Computed values

FrRbCu2Te2 (Cm), Mn-on-Cu substitution (Mn_Cu) (site 1 of 2), substituted fraction x = 1/12 by DD-r2SCANH → computed gap between filled and empty levels 0.929 eV, net spin moment of the cell 4 μB, largest spin moment on one atom 4.136 μB
NaCuTiS3 (Pnma), Ni-on-Cu substitution (Ni_Cu), substituted fraction x = 1/8 by PBEsol → computed gap between filled and empty levels 0.000 eV
Cu2GaAlO4 (P-3m1), Mg-on-Cu substitution (Mg_Cu), dopant: Mg, 25% by PBEsol → computed gap between filled and empty levels 0.000 eV
SiGe (Cm), Mn-on-Si substitution (Mn_Si) (next to 3 Ge and 1 Si), substituted fraction x = 1/18 by r2SCAN → computed gap between filled and empty levels 0.000 eV
CrAsSe (Pca21), neutral Cr antisite on the Se site (Cr_Se), 24-atom supercell by HSE06 (remark: doubtful: the moment doesn't fit the electron count, so bands are partly filled on this k-mesh) → computed gap between filled and empty levels 0.000 eV, net spin moment of the cell 20.26 μB, largest spin moment on one atom 3.690 μB
Ga3Al3As4Sb2 (P3m1), neutral Ga-on-Al antisite (site 3 of 3), 48-atom cell by LDA → computed gap between filled and empty levels 0.000 eV
SiSSe (Cmmm), As substituting for Se, 1 in 16 by HSE06+D3(BJ) → computed gap between filled and empty levels 1.778 eV, net spin moment of the cell 1 μB, largest spin moment on one atom 0.412 μB
In6P3AsSb2 (Pm), neutral In vacancy (site 4 of 6), 24-atom cell by HSE06 → computed gap between filled and empty levels 0.000 eV, net spin moment of the cell 1.001 μB, largest spin moment on one atom 0.142 μB
In8P5As2Sb (Amm2), Se-on-As substitution (Se_As) (site 2 of 2), dopant: Se, 16.7% by GAM → computed gap between filled and empty levels 0.000 eV
HfZrTiS6 (P3m1), N substituting for S (site 1 of 6), 1 in 24 by HSE06+D3(BJ) → computed gap between filled and empty levels 0.000 eV
Co2GeSi (R3), neutral Ge vacancy (V_Ge) (site 2 of 2), 32-atom supercell by r2SCAN+rVV10 (remark: doubtful: the moment doesn't fit the electron count, so bands are partly filled on this k-mesh) → computed gap between filled and empty levels 0.000 eV
YTlSeTe (P-6m2), neutral Se vacancy (V_Se), 32-atom supercell by evGW0@r2SCAN → computed gap between filled and empty levels 0.935 eV
red copper oxide (Pn-3m), Rh-on-Cu substitution (Rh_Cu), substituted fraction x = 1/16 by PBEsol → computed gap between filled and empty levels 0.059 eV
copper indium ditelluride (Pmn21), Mg-on-Cu substitution (Mg_Cu), substituted fraction x = 1/8 by vdW-DF2 → computed gap between filled and empty levels 0.000 eV
InGa3P3As (R3m), neutral Ga vacancy (V_Ga) (site 1 of 3), 32-atom supercell by r2SCAN+rVV10 → computed gap between filled and empty levels 0.000 eV
NiBiAsO5 (P-1), neutral Bi vacancy (V_Bi), 32-atom supercell by HSE06 → computed gap between filled and empty levels 1.536 eV, net spin moment of the cell 5 μB, largest spin moment on one atom 1.745 μB
ilmenite-type zinc metatitanate (R-3), Ge-on-Zn substitution (Ge_Zn), substituted fraction x = 1/8 by HSE12s → computed gap between filled and empty levels 2.760 eV
In3GaN4 (I-42m), Sn substituting for In (site 2 of 2), 8.33% Sn by LDA → computed gap between filled and empty levels 0.000 eV
Cd4HgSe2Te3 (Cm), Bi-on-Te substitution (Bi_Te) (site 2 of 3), substituted fraction x = 1/9 by PBEsol (remark: doubtful: the moment doesn't fit the electron count, so bands are partly filled on this k-mesh) → computed gap between filled and empty levels 0.000 eV
SnGeSi12 (R3m), neutral Si vacancy (V_Si) (site 8 of 12), 56-atom supercell by HSE06 → computed gap between filled and empty levels 0.000 eV
InAl4As2Sb3 (R3m), S-on-As substitution (S_As) (site 1 of 2), dopant: S, 12.5% by r2SCAN (remark: doubtful: the moment doesn't fit the electron count, so bands are partly filled on this k-mesh) → computed gap between filled and empty levels 0.000 eV
GaAlPSb (P2/m), neutral Ga vacancy (V_Ga), 32-atom supercell by HSE06 → computed gap between filled and empty levels 0.000 eV
CrGaSe3 (Cc), Ti-on-Cr substitution (Ti_Cr), substituted fraction x = 1/6 by HISS → computed gap between filled and empty levels 1.522 eV, net spin moment of the cell 16 μB, largest spin moment on one atom 3.201 μB
In3Ga5P8 (Cm), Si-on-Ga substitution (Si_Ga) (site 2 of 5), substituted fraction x = 1/15 by DD-r2SCANH → computed gap between filled and empty levels 0.000 eV